DFT results

* reaction WBr2* + H* → WBr* + HBr* on the W(110) surface: harmonic transition-state theory on rev-vdW-DF2 (remark: this method missed its lab check on barriers; probably too high; only an estimate, as no saddle converged) log10 of the forward rate constant in s⁻¹ (200 °C, per site at unit coverages) -17.8, log10 of the forward rate constant in s⁻¹ (300 °C, per site at unit coverages) -12.0, log10 of the forward rate constant in s⁻¹ (400 °C, per site at unit coverages) -7.9, log10 of the backward rate constant in s⁻¹ (300 °C, per site at unit coverages) 8.8
* the reaction SiF3CH3* → SiF2CH3* + F* on Ir(111): harmonic transition-state theory on r2SCAN+rVV10//rev-vdW-DF2 (remark: the same calculation in rev-vdW-DF2 missed its lab check on barriers) log10 of the forward rate constant in s⁻¹ (200 °C) 1.2, log10 of the forward rate constant in s⁻¹ (300 °C) 3.1, log10 of the forward rate constant in s⁻¹ (400 °C) 4.4, log10 of the backward rate constant in s⁻¹ (300 °C, per site at unit coverages) 8.8, log10 of the reaction probability per collision from the gas (300 °C) -8.8